Crystal; Symmetry; System; Functional; Remark; Defect formation enthalpy ΔHf [eV]
HgBr2; P-3m1; neutral interstitial bromine, Br-rich limit, 27-atom supercell; rev-vdW-DF2; -; 1.02
AlWBa2O6; I4/mmm; neutral interstitial oxygen, 30 atoms per supercell, pure elements as reference; DFT (r2SCAN); -; 4.14
SnAgNb4C2; P-6m2; neutral antisite silver on the tin sublattice, 32 atoms per supercell, pure elements as reference; DFT (PBEsol); -; 0.13
InVTiC; P-3m1; neutral carbon monovacancy (next to 6 V), 32 atoms per supercell, pure elements as reference; r²SCAN+D3(BJ); -; 2.87
HgCd5Se5Te; Cm; neutral selenium monovacancy (site 3 of 5), 36 atoms per supercell, pure elements as reference; PET-OMAD-S (machine-learned potential); -; 2.01
Ga12AgY3; P4/mmm; neutral yttrium monovacancy (site 1 of 2), 32 atoms per supercell, pure elements as reference; TM; doubtful: it includes the strain energy of another functional's geometry; 3.72
ordered Ta0.5Nb0.5C; P-1; neutral carbon monovacancy (site 5 of 5), 32 atoms per supercell, pure elements as reference; DFT (r2SCAN); -; 0.46
Hf8CN7; P2/m; neutral nitrogen monovacancy (site 3 of 5), 32 atoms per supercell, pure elements as reference; DFT (PBEsol); -; 3.63
In2Ba6O; P21/c; neutral barium monovacancy (site 2 of 3), 36 atoms per supercell, pure elements as reference; DFT (PBEsol); -; 0.78
AlPt2ScCa; I-4m2; neutral antisite aluminum on the scandium sublattice, 25 atoms per supercell, pure elements as reference; SOGGA; doubtful: it includes the strain energy of another functional's geometry; 0.21
Cu2MoTi5; I4/mmm; neutral titanium monovacancy (next to 4 Cu, 2 Mo and 8 Ti), 32 atoms per supercell, pure elements as reference; DFT (PBEsol); -; 2.04
Ru6WTa; P4/mmm; neutral tantalum monovacancy, 32 atoms per supercell, pure elements as reference; DFT (PBEsol); -; 4.94
ordered TiW0.5Mo0.5Te4; P-6m2; neutral tellurium monovacancy (site 1 of 4), 48 atoms per supercell, pure elements as reference; hybrid DFT (HSE06); doubtful: it includes the strain energy of another functional's geometry; 1.04
Rh3WMg2; P4/mmm; neutral interstitial oxygen atom, 24 atoms per supercell, pure elements as reference; DFT (r2SCAN); -; -2.15
Sn4AuPd2; R-3m; neutral tin monovacancy (6-fold site), 28 atoms per supercell, pure elements as reference; PET-MAD-S 1.6 (machine-learned potential); -; 1.36
AlCr7VTa3; P3m1; neutral tantalum monovacancy (next to 1 Al, 12 Cr and 3 Ta), 36 atoms per supercell, pure elements as reference; DFT (PBEsol); -; 5.24